Simulation summary

According to r²SCAN+rVV10, rutile TiO2 with 2 Sc for Ti and 1 O vacancy in 8 formula units (lowest arrangement found, (110) film at +2% biaxial strain, space group Imm2) (remark: not checked against measurements; for one orientation of the dopants) has a mean bond length of Ti of 1.937 Å, a shortest bond of Ti of 1.773 Å, an effective coordination number of Ti of 5.2, a largest displacement of Ti from its ideal site of 0.41 Å, a mean bond length of Sc of 2.121 Å and a shortest bond of Sc of 2.076 Å.

At the r²SCAN+rVV10 level, the reaction Ti-O + NH3 → Ti-NH2 + H-O of one molecule with one Ti-O bond in amorphous TiO<sub>2</sub> network (at one 1.78 Å bond picked for a low transition state, with the attacked Ti bonded to 5 O, and the leaving O to 2 Ti at an angle of 131° to the bond) (remark: barely checked against measurements; a learned potential made the glass; other bonds change too; probably about 0.2 eV too low, to judge by coupled cluster on molecules; the search is unsure in glasses with a metal; the attacked bond doesn't fully break) shows a transition-state energy (relative to the free gas and the empty glass) of 0.48 eV and an activation barrier (from the molecule's lowest state beside the bond) of 1.07 eV.

At the harmonic transition-state theory on r²SCAN+rVV10//rev-vdW-DF2 level, the reaction Ti(CH3NCH2)(N(CH3)2)3* → Ti(N(CH3)2)3* + CH3NCH2* on Si-terminated TiSi(210) (axes b < c < a) (remark: the same calculation in rev-vdW-DF2 missed its lab check on barriers; the barrier may be too low, as DFT didn't follow the whole path) shows a log10 of the forward rate constant in s⁻¹ (200 °C) of 7.6, a log10 of the forward rate constant in s⁻¹ (300 °C) of 8.8, a log10 of the forward rate constant in s⁻¹ (400 °C) of 9.7 and a log10 of the backward rate constant in s⁻¹ (300 °C, per site at unit coverages) of 0.9.

At the HSE06 ΔSCF level, a Hf atom (bonded to 6 O at 2.04 to 2.24 Å and 1 Hf at 3.73 Å; 2.1 Å from the defect's centre; 6.0 Å into the amorphous HfO2 from the interface) at an O vacancy (charge 0; 4.4 Å into the amorphous HfO2 from the interface) in a stack of all-amorphous HfO<sub>2</sub>-on-In<sub>3</sub>GaZn<sub>2</sub>O<sub>8</sub> stack (remark: atoms' shifts narrowly missed their lab check; one small model of the interface; the frozen core made Hf's shifts 21% too large in test molecules) shows a core-level Hf 4f binding-energy shift (relative to the same atom without the defect) of -0.56 eV.

At the HSE06 on r²SCAN geometries level, a Ga atom (bonded to 6 O; 2.77 Å from the defect) at interstitial H (charge +1; as a hydroxyl; nearest metals Ga at 2.4 Å, In at 2.7 Å, Ga at 2.8 Å, In at 2.9 Å and In at 3.1 Å) in In-Ga-O in the amorphous phase (In:Ga at. ratio 1:1) (remark: such values missed their lab check; a learned potential made the glass; includes a lasting rearrangement of the glass) shows a quadrupole coupling C_Q of ⁷¹Ga of -25.7 MHz.

At the scalar-relativistic PBE0 level, a neutral Al atom interacting with a neutral Sr atom in vacuum (lowest electronic state found, relative to the separate atoms) (remark: not checked against measurements) shows an interaction energy (1.1 Å apart) of 75.57 eV, an interaction energy (1.2 Å apart) of 52.52 eV, an interaction energy (1.3 Å apart) of 36.35 eV, an interaction energy (1.4 Å apart) of 25.36 eV, an interaction energy (1.5 Å apart) of 17.93 eV and an interaction energy (1.6 Å apart) of 12.88 eV.

At the harmonic transition-state theory on RPBE//rev-vdW-DF2 level, the reaction Ru(C6H6)(chd)* → Ru(cyclo[CH2CHCHCHCHCH])(C6H6)* + H* on Ru(10-15) (chd: 1,3-cyclohexadiene) (remark: DFT didn't follow the whole path) shows a log10 of the forward rate constant in s⁻¹ (200 °C) of 6.7, a log10 of the forward rate constant in s⁻¹ (300 °C) of 7.7, a log10 of the forward rate constant in s⁻¹ (400 °C) of 8.4, a log10 of the backward rate constant in s⁻¹ (300 °C, per site at unit coverages) of -10.6 and a log10 of the reaction probability per collision from the gas (300 °C) of -1.1.

At the r2SCAN meta-GGA level, W-doped InGaZnO<sub>4</sub> (R3m, 25% of Ga sites substituted, 3.1×10²¹ cm⁻³) (crystal with Ga and Zn in separate layers, periodic array of neutral dopants, at the undoped r2SCAN lattice, site symmetry m) (remark: not checked against measurements; another form is close in energy, and other methods may prefer it) shows a mean linear lattice strain if the cell were freed of 0.873 %, a lattice strain along c if the cell were freed of 0.620 %, a lattice strain perpendicular to c if the cell were freed of 1.000 %, a linear lattice strain per dopant density of 2.85 Å³ and a calculated change in the band gap from the dopants' lattice strain alone of -0.095 eV.

According to LAK on r²SCAN geometries, a Ga atom (bonded to 4 O at 1.82 to 1.87 Å) in amorphous mixed oxide of indium, gallium and zinc in the atomic proportions 2:2:1 (defect-free, quenched sample 7) (remark: such values missed their lab check; a learned potential made the glass; the sign means little, as η is near 1) has a quadrupole coupling C_Q of ⁷¹Ga of 9.7 MHz.

According to ωB97X-D3(BJ), the transition structure for Cu(NH<sub>2</sub>)<sub>2</sub>Cl formation from CuCl and N<sub>2</sub>H<sub>4</sub> by gas-phase oxidative addition (singlet path) (remark: spin-contaminated) has a N-N distance (breaking bond) of 2.00 Å, a N-N Mayer bond order (breaking bond) of 0.57, a Cu-N distance (forming bond) of 1.89 Å and a Cu-N Mayer bond order (forming bond) of 0.65.

At the DFT-LDA level, wurtzite GaN with B on 16.7% of the cation sites ((0001) film at -1% biaxial strain, one quasi-random Ga40B8N48 cell) (remark: not checked against measurements) shows a longitudinal sound speed along c at open circuit of 8.04 km/s.

At the r²SCAN on r²SCAN+rVV10 geometries level, one HF molecule in a-C:H with 36 at.% H (modeled as C<sub>96</sub>H<sub>54</sub>) (at one cell's bottleneck, in a ring of 17 C atoms, centred 1.6 Å from the nearest atom of the undisturbed glass, closest contact F to H 1.91 Å) (remark: not checked against measurements; the glass is a bond-switching model) shows a barrier to permeation (highest point of the easiest path through the glass, relative to the free gas) of 0.80 eV and a barrier to diffusion (highest point of the easiest path through the glass, relative to the lowest site) of 1.23 eV.